ωB97X-D3(BJ) gives gaseous OtBu (name: tert-butoxyl radical) a Hirshfeld spin population of the carbon atom with no attached hydrogen of 0.04 and a Hirshfeld spin population on the O atom of 0.83.
ωB97X-D3(BJ) predicts that gaseous tBuSH⁺ (doublet, cation of: tert-butanethiol) has a Hirshfeld spin population of the carbon atom with no attached hydrogen of 0.04 and an integrated spin density on the SH fragment (Hirshfeld partitioning) of 0.86.
ωB97X-D3(BJ) gives gaseous NHtBu (name: tert-butylaminyl radical) a Hirshfeld spin population of the carbon atom with no attached hydrogen of 0.04 and an integrated spin density on the NH fragment (Hirshfeld partitioning) of 0.85.